DFT results

Crystal, System, Theory, "Nearest-neighbour Sn–S distance, charge state +1 [angstrom]", "Δr(Sn) from the lattice site, q = +1 [angstrom]"
stibnite (Sb2S3), "Sn_Sb, Wyckoff 4c, CN = 5 (S), d_avg = 2.70 Å", r2SCAN+rVV10, 2.41, 0.53